{"compound": "Be1 Cd1 Te2", "space_group": "No. 156", "method": "r²SCAN+rVV10", "density [g/cm^3]": 5.93, "E_compound − E_competing phases [meV per atom]": 198, "cohesive energy of the solid [eV per atom]": 2.85}
{"compound": "Al1 F12 Li1 Sn2", "space_group": "No. 2", "method": "r²SCAN", "density [g/cm^3]": 4.19, "E_compound − E_competing phases [meV per atom]": 2, "cohesive energy of the solid [eV per atom]": 4.43}
{"compound": "La2 O4 Zn1", "space_group": "No. 139", "method": "r²SCAN", "density [g/cm^3]": 6.60, "E_compound − E_competing phases [meV per atom]": 69, "cohesive energy of the solid [eV per atom]": 5.99}
{"compound": "Hf1 Mn1 Mo1 O7", "space_group": "No. 147", "method": "r²SCAN+U+rVV10", "density [g/cm^3]": 5.78, "E_compound − E_competing phases [meV per atom]": 66}
{"compound": "Al1 Ir5 Ta4", "space_group": "No. 10", "method": "r²SCAN", "density [g/cm^3]": 18.39, "cohesive energy of the solid [eV per atom]": 7.80, "electronic DOS g(EF) [per eV per atom]": 0.489}
{"compound": "Ac1 O4 V1", "space_group": "No. 33", "method": "r²SCAN", "density [g/cm^3]": 6.60, "E_compound − E_competing phases [meV per atom]": 29, "cohesive energy of the solid [eV per atom]": 6.53}
{"compound": "Cs1 N3 O3 Pa2 Th1", "space_group": "No. 12", "method": "r²SCAN+rVV10", "density [g/cm^3]": 8.42, "E_compound − E_competing phases [meV per atom]": 84, "cohesive energy of the solid [eV per atom]": 7.03}
{"compound": "Cl6 Pt1 Ti1", "space_group": "No. 43", "method": "r²SCAN+U", "density [g/cm^3]": 3.25, "E_compound − E_competing phases [meV per atom]": 43}